Calculated properties

formula, case, theory, remark, net s spin on the atom (in its PAW sphere) [electrons], net p spin on the atom (in its PAW sphere) [electrons]
amorphous InGaZnO4 of low density (5.53 g/cm³), "O atom (neighbours Zn at 1.98 Å (which has 4 O), In at 2.05 Å (4 O), In at 2.11 Å (5 O); 2.74 Å from the defect) at an O vacancy (charge +1; the missing O was bonded to 1 In and 2 Ga; nearest metals Ga at 1.7 Å, In at 1.8 Å, Ga at 2.5 Å, Zn at 3.4 Å and In at 3.4 Å)", HSE06 on r²SCAN geometries, a learned potential made the glass; this form is never the stable one in HSE06, 0.006, 0.088